Relaxed structures from a DFT study of NaCl (Fm-3m); in tension along [100]

They can include metastable forms, forms that only their symmetry keeps from distorting, and reference structures, such as a clean host or a free molecule. Many lattices were held, and may come from another functional.

The crystal (NaCl), relaxed in r2SCAN with its tensile strain held at 1% and its other strains free:
{"group": "I4/mmm", "cell": {"a": 3.951, "c": 5.653}, "sites": [["Cl", "2b", 0, 0, 0.5], ["Na", "2a", 0, 0, 0]]}

The crystal (NaCl), relaxed in r2SCAN with its tensile strain held at 2.5% and its other strains free:
{"group": "I4/mmm", "cell": {"a": 3.942, "c": 5.737}, "sites": [["Cl", "2b", 0, 0, 0.5], ["Na", "2a", 0, 0, 0]]}

The crystal (NaCl), relaxed in r2SCAN with its tensile strain held at 5% and its other strains free:
{"group": "I4/mmm", "cell": {"a": 3.929, "c": 5.877}, "sites": [["Cl", "2b", 0, 0, 0.5], ["Na", "2a", 0, 0, 0]]}

The crystal (NaCl), relaxed in r2SCAN with its tensile strain held at 7.5% and its other strains free:
{"group": "I4/mmm", "cell": {"a": 3.918, "c": 6.017}, "sites": [["Cl", "2b", 0, 0, 0.5], ["Na", "2a", 0, 0, 0]]}

The crystal (NaCl), relaxed in r2SCAN with its tensile strain held at 10% and its other strains free:
{"group": "I4/mmm", "cell": {"a": 3.908, "c": 6.157}, "sites": [["Cl", "2b", 0, 0, 0.5], ["Na", "2a", 0, 0, 0]]}

The crystal (NaCl), relaxed in r2SCAN with its tensile strain held at 8.75% and its other strains free:
{"group": "I4/mmm", "cell": {"a": 3.913, "c": 6.087}, "sites": [["Cl", "2b", 0, 0, 0.5], ["Na", "2a", 0, 0, 0]]}

The crystal (NaCl), relaxed in r2SCAN with its tensile strain held at 8.12% and its other strains free:
{"group": "I4/mmm", "cell": {"a": 3.915, "c": 6.052}, "sites": [["Cl", "2b", 0, 0, 0.5], ["Na", "2a", 0, 0, 0]]}

The crystal (NaCl), relaxed in r2SCAN with its tensile strain held at 9.38% and its other strains free:
{"group": "I4/mmm", "cell": {"a": 3.91, "c": 6.122}, "sites": [["Cl", "2b", 0, 0, 0.5], ["Na", "2a", 0, 0, 0]]}

The crystal (NaCl), relaxed in r2SCAN with its tensile strain held at 12.5% and its other strains free:
{"group": "I4/mmm", "cell": {"a": 3.898, "c": 6.297}, "sites": [["Cl", "2b", 0, 0, 0.5], ["Na", "2a", 0, 0, 0]]}

The crystal (NaCl), relaxed in r2SCAN with its tensile strain held at 11.25% and its other strains free:
{"group": "I4/mmm", "cell": {"a": 3.903, "c": 6.227}, "sites": [["Cl", "2b", 0, 0, 0.5], ["Na", "2a", 0, 0, 0]]}

The crystal (NaCl), relaxed in r2SCAN with its tensile strain held at 10.63% and its other strains free:
{"group": "I4/mmm", "cell": {"a": 3.905, "c": 6.192}, "sites": [["Cl", "2b", 0, 0, 0.5], ["Na", "2a", 0, 0, 0]]}

The crystal (NaCl), relaxed in r2SCAN with its tensile strain held at 11.87% and its other strains free:
{"group": "I4/mmm", "cell": {"a": 3.9, "c": 6.262}, "sites": [["Cl", "2b", 0, 0, 0.5], ["Na", "2a", 0, 0, 0]]}

The crystal (NaCl), relaxed in r2SCAN with its tensile strain held at 15% and its other strains free:
{"group": "I4/mmm", "cell": {"a": 3.889, "c": 6.437}, "sites": [["Cl", "2b", 0, 0, 0.5], ["Na", "2a", 0, 0, 0]]}

The crystal (NaCl), relaxed in r2SCAN with its tensile strain held at 13.75% and its other strains free:
{"group": "I4/mmm", "cell": {"a": 3.893, "c": 6.367}, "sites": [["Cl", "2b", 0, 0, 0.5], ["Na", "2a", 0, 0, 0]]}

The crystal (NaCl), relaxed in r2SCAN with its tensile strain held at 13.13% and its other strains free:
{"group": "I4/mmm", "cell": {"a": 3.896, "c": 6.332}, "sites": [["Cl", "2b", 0, 0, 0.5], ["Na", "2a", 0, 0, 0]]}

The crystal (NaCl), relaxed in r2SCAN with its tensile strain held at 14.37% and its other strains free:
{"group": "I4/mmm", "cell": {"a": 3.891, "c": 6.402}, "sites": [["Cl", "2b", 0, 0, 0.5], ["Na", "2a", 0, 0, 0]]}

The crystal (NaCl), relaxed in r2SCAN with its tensile strain held at 17.5% and its other strains free:
{"group": "I4/mmm", "cell": {"a": 3.88, "c": 6.577}, "sites": [["Cl", "2b", 0, 0, 0.5], ["Na", "2a", 0, 0, 0]]}

The crystal (NaCl), relaxed in r2SCAN with its tensile strain held at 15.62% and its other strains free:
{"group": "I4/mmm", "cell": {"a": 3.887, "c": 6.472}, "sites": [["Cl", "2b", 0, 0, 0.5], ["Na", "2a", 0, 0, 0]]}

The crystal (NaCl), relaxed in r2SCAN with its tensile strain held at 20% and its other strains free:
{"group": "I4/mmm", "cell": {"a": 3.874, "c": 6.717}, "sites": [["Cl", "2b", 0, 0, 0.5], ["Na", "2a", 0, 0, 0]]}

The crystal (NaCl), relaxed in r2SCAN with its tensile strain held at 16.25% and its other strains free:
{"group": "I4/mmm", "cell": {"a": 3.885, "c": 6.507}, "sites": [["Cl", "2b", 0, 0, 0.5], ["Na", "2a", 0, 0, 0]]}

The crystal (NaCl), relaxed in PBEsol with its tensile strain held at 1% and its other strains free:
{"group": "I4/mmm", "cell": {"a": 3.961, "c": 5.666}, "sites": [["Cl", "2b", 0, 0, 0.5], ["Na", "2a", 0, 0, 0]]}

The crystal (NaCl), relaxed in PBEsol with its tensile strain held at 2.5% and its other strains free:
{"group": "I4/mmm", "cell": {"a": 3.951, "c": 5.75}, "sites": [["Cl", "2b", 0, 0, 0.5], ["Na", "2a", 0, 0, 0]]}

The crystal (NaCl), relaxed in PBEsol with its tensile strain held at 5% and its other strains free:
{"group": "I4/mmm", "cell": {"a": 3.937, "c": 5.891}, "sites": [["Cl", "2b", 0, 0, 0.5], ["Na", "2a", 0, 0, 0]]}

The crystal (NaCl), relaxed in PBEsol with its tensile strain held at 7.5% and its other strains free:
{"group": "I4/mmm", "cell": {"a": 3.924, "c": 6.031}, "sites": [["Cl", "2b", 0, 0, 0.5], ["Na", "2a", 0, 0, 0]]}

The crystal (NaCl), relaxed in PBEsol with its tensile strain held at 10% and its other strains free:
{"group": "I4/mmm", "cell": {"a": 3.912, "c": 6.171}, "sites": [["Cl", "2b", 0, 0, 0.5], ["Na", "2a", 0, 0, 0]]}

The crystal (NaCl), relaxed in PBEsol with its tensile strain held at 12.5% and its other strains free:
{"group": "I4/mmm", "cell": {"a": 3.902, "c": 6.312}, "sites": [["Cl", "2b", 0, 0, 0.5], ["Na", "2a", 0, 0, 0]]}

The crystal (NaCl), relaxed in PBEsol with its tensile strain held at 11.25% and its other strains free:
{"group": "I4/mmm", "cell": {"a": 3.907, "c": 6.241}, "sites": [["Cl", "2b", 0, 0, 0.5], ["Na", "2a", 0, 0, 0]]}

The crystal (NaCl), relaxed in PBEsol with its tensile strain held at 10.63% and its other strains free:
{"group": "I4/mmm", "cell": {"a": 3.91, "c": 6.207}, "sites": [["Cl", "2b", 0, 0, 0.5], ["Na", "2a", 0, 0, 0]]}

The crystal (NaCl), relaxed in PBEsol with its tensile strain held at 11.87% and its other strains free:
{"group": "I4/mmm", "cell": {"a": 3.904, "c": 6.276}, "sites": [["Cl", "2b", 0, 0, 0.5], ["Na", "2a", 0, 0, 0]]}

The crystal (NaCl), relaxed in PBEsol with its tensile strain held at 13.75% and its other strains free:
{"group": "I4/mmm", "cell": {"a": 3.897, "c": 6.382}, "sites": [["Cl", "2b", 0, 0, 0.5], ["Na", "2a", 0, 0, 0]]}

The crystal (NaCl), relaxed in PBEsol with its tensile strain held at 13.13% and its other strains free:
{"group": "I4/mmm", "cell": {"a": 3.899, "c": 6.347}, "sites": [["Cl", "2b", 0, 0, 0.5], ["Na", "2a", 0, 0, 0]]}

The crystal (NaCl), relaxed in PBEsol with its tensile strain held at 14.37% and its other strains free:
{"group": "I4/mmm", "cell": {"a": 3.895, "c": 6.416}, "sites": [["Cl", "2b", 0, 0, 0.5], ["Na", "2a", 0, 0, 0]]}

The crystal (NaCl), relaxed in PBEsol with its tensile strain held at 17.5% and its other strains free:
{"group": "I4/mmm", "cell": {"a": 3.885, "c": 6.592}, "sites": [["Cl", "2b", 0, 0, 0.5], ["Na", "2a", 0, 0, 0]]}

The crystal (NaCl), relaxed in PBEsol with its tensile strain held at 20% and its other strains free:
{"group": "I4/mmm", "cell": {"a": 3.877, "c": 6.732}, "sites": [["Cl", "2b", 0, 0, 0.5], ["Na", "2a", 0, 0, 0]]}

The crystal (NaCl), relaxed in PBEsol with its tensile strain held at 15% and its other strains free:
{"group": "I4/mmm", "cell": {"a": 3.893, "c": 6.452}, "sites": [["Cl", "2b", 0, 0, 0.5], ["Na", "2a", 0, 0, 0]]}

The crystal (NaCl), relaxed in RPBE with its tensile strain held at 1% and its other strains free:
{"group": "I4/mmm", "cell": {"a": 4.126, "c": 5.907}, "sites": [["Cl", "2b", 0, 0, 0.5], ["Na", "2a", 0, 0, 0]]}

The crystal (NaCl), relaxed in RPBE with its tensile strain held at 2.5% and its other strains free:
{"group": "I4/mmm", "cell": {"a": 4.112, "c": 5.995}, "sites": [["Cl", "2b", 0, 0, 0.5], ["Na", "2a", 0, 0, 0]]}

The crystal (NaCl), relaxed in RPBE with its tensile strain held at 5% and its other strains free:
{"group": "I4/mmm", "cell": {"a": 4.093, "c": 6.141}, "sites": [["Cl", "2b", 0, 0, 0.5], ["Na", "2a", 0, 0, 0]]}

The crystal (NaCl), relaxed in RPBE with its tensile strain held at 7.5% and its other strains free:
{"group": "I4/mmm", "cell": {"a": 4.074, "c": 6.288}, "sites": [["Cl", "2b", 0, 0, 0.5], ["Na", "2a", 0, 0, 0]]}

The crystal (NaCl), relaxed in RPBE with its tensile strain held at 10% and its other strains free:
{"group": "I4/mmm", "cell": {"a": 4.058, "c": 6.434}, "sites": [["Cl", "2b", 0, 0, 0.5], ["Na", "2a", 0, 0, 0]]}

The crystal (NaCl), relaxed in RPBE with its tensile strain held at 8.75% and its other strains free:
{"group": "I4/mmm", "cell": {"a": 4.066, "c": 6.361}, "sites": [["Cl", "2b", 0, 0, 0.5], ["Na", "2a", 0, 0, 0]]}

The crystal (NaCl), relaxed in RPBE with its tensile strain held at 8.12% and its other strains free:
{"group": "I4/mmm", "cell": {"a": 4.071, "c": 6.324}, "sites": [["Cl", "2b", 0, 0, 0.5], ["Na", "2a", 0, 0, 0]]}

The crystal (NaCl), relaxed in RPBE with its tensile strain held at 9.38% and its other strains free:
{"group": "I4/mmm", "cell": {"a": 4.063, "c": 6.398}, "sites": [["Cl", "2b", 0, 0, 0.5], ["Na", "2a", 0, 0, 0]]}

The crystal (NaCl), relaxed in RPBE with its tensile strain held at 12.5% and its other strains free:
{"group": "I4/mmm", "cell": {"a": 4.044, "c": 6.58}, "sites": [["Cl", "2b", 0, 0, 0.5], ["Na", "2a", 0, 0, 0]]}

The crystal (NaCl), relaxed in RPBE with its tensile strain held at 11.25% and its other strains free:
{"group": "I4/mmm", "cell": {"a": 4.052, "c": 6.507}, "sites": [["Cl", "2b", 0, 0, 0.5], ["Na", "2a", 0, 0, 0]]}

The crystal (NaCl), relaxed in RPBE with its tensile strain held at 10.63% and its other strains free:
{"group": "I4/mmm", "cell": {"a": 4.055, "c": 6.471}, "sites": [["Cl", "2b", 0, 0, 0.5], ["Na", "2a", 0, 0, 0]]}

The crystal (NaCl), relaxed in RPBE with its tensile strain held at 11.87% and its other strains free:
{"group": "I4/mmm", "cell": {"a": 4.048, "c": 6.543}, "sites": [["Cl", "2b", 0, 0, 0.5], ["Na", "2a", 0, 0, 0]]}

The crystal (NaCl), relaxed in RPBE with its tensile strain held at 13.75% and its other strains free:
{"group": "I4/mmm", "cell": {"a": 4.038, "c": 6.653}, "sites": [["Cl", "2b", 0, 0, 0.5], ["Na", "2a", 0, 0, 0]]}

The crystal (NaCl), relaxed in RPBE with its tensile strain held at 13.13% and its other strains free:
{"group": "I4/mmm", "cell": {"a": 4.041, "c": 6.617}, "sites": [["Cl", "2b", 0, 0, 0.5], ["Na", "2a", 0, 0, 0]]}

The crystal (NaCl), relaxed in RPBE with its tensile strain held at 17.5% and its other strains free:
{"group": "I4/mmm", "cell": {"a": 4.021, "c": 6.873}, "sites": [["Cl", "2b", 0, 0, 0.5], ["Na", "2a", 0, 0, 0]]}

The crystal (NaCl), relaxed in RPBE with its tensile strain held at 15% and its other strains free:
{"group": "I4/mmm", "cell": {"a": 4.032, "c": 6.726}, "sites": [["Cl", "2b", 0, 0, 0.5], ["Na", "2a", 0, 0, 0]]}

The crystal (NaCl), relaxed in RPBE with its tensile strain held at 14.37% and its other strains free:
{"group": "I4/mmm", "cell": {"a": 4.035, "c": 6.689}, "sites": [["Cl", "2b", 0, 0, 0.5], ["Na", "2a", 0, 0, 0]]}
